Simulation summary

| Formula | Symmetry | System | Theory | Remark | Energy relative to the Fm-3m ordering [meV atom⁻¹] |
|---|---|---|---|---|---|
| TaTiW2 | Pm-3m, #221 | - | TPSS | doubtful: it includes the strain energy of another functional's geometry | 9.208 |
| PtNiAl2 | Pm-3m | - | HSE06 | doubtful: it includes the strain energy of another functional's geometry | 23.00 |
| Ba2MgWO6 | P4/mmm | P4/mmm order with 67% unlike pairs | HSE06 | doubtful: it includes the strain energy of another functional's geometry | 103.6 |
| ordered PbHf0.5Ti0.5O3 | P4/mmm, #123 | ordered P4/mmm structure with 33% unlike-atom pairs | HSE06 | - | 16.52 |